DFT results

Hf2Au4Cd3 (P-3m1) was studied in PET-MAD-S 1.6 (machine-learned potential), where its frequency of the lowest Γ-point optical mode (negative values denote imaginary frequencies) equals 41.38 1/cm.